Simulation summary

Compound & Space group & Case & Functional & Formation energy [eV per atom] & measured \\
\hline
As$_3$NbOSr$_3$ & Pnma & - & r2SCAN+rVV10 & -1.7 & - \\
Nb5N7 & C2/m & - & r2SCAN & -1.1 & - \\
Ag$_2$Sr$_2$Te & R$\bar{3}$m & - & r2SCAN+rVV10 & -0.9 & - \\
B$_2$Os$_3$Y & P6/mmm & - & PBEsol & -0.3 & - \\
AsCdCsO$_4$ & Cc & - & r2SCAN & -1.6 & - \\
Br$_2$Cl$_3$Nb & C2/m & - & r2SCAN+rVV10 & -1.3 & - \\
Al$_2$CsF$_5$O & I$\bar{4}$m2 & - & HSE06 & -3.4 & - \\
NaNi$_3$Sb$_3$Ti$_2$ & Imm2 & - & r2SCAN & -0.6 & - \\
Hf$_2$Ir$_3$NZr$_3$ & P4/mmm & - & r2SCAN & -1.1 & - \\
BrCl$_2$KSc & Cmcm & - & r2SCAN+rVV10 & -2.1 & - \\
CrSi$_4$V & P4/mmm & - & r2SCAN & -0.3 & - \\
AuLuO$_2$ & P6$_3$/mmc & - & r2SCAN & -2.4 & - \\
CsCl-type AlSc & - & - & PBEsol & -0.5 & - \\
ClY & R$\bar{3}$m & - & r2SCAN+rVV10 & -1.8 & - \\
Bi$_2$Se$_3$ & Fddd & - & r2SCAN+rVV10 & -0.4 & Bi2Se3 (R-3m): formation enthalpy = -140.2 kJ/mol (298 K) \\
AlB$_2$Ru$_2$ & Cmmm & nonmagnetic calculation & r2SCAN & -0.4 & - \\
LiNaSe$_2$Zn & P3m1 & - & HSE06 & -1.1 & - \\
Zn(IO3)2 & P21 & - & r2SCAN & -0.6 & - \\
Al$_2$GaMg$_6$ & P$\bar{6}$2m & - & r2SCAN & 0.0 & - \\
B$_4$NbTa$_2$Zr & Pmm2 & - & r2SCAN & -0.8 & - \\
KMoNO & P6$_3$mc & - & r2SCAN+rVV10 & -1.3 & - \\
Ba3CaOCl6 & P63mc & - & r2SCAN+rVV10 & -3.0 & - \\
Na2CN & R3m & - & r2SCAN+rVV10 & -0.1 & - \\
Hg6(PF6)Te4F3 & R-3 & - & r2SCAN & -1.5 & - \\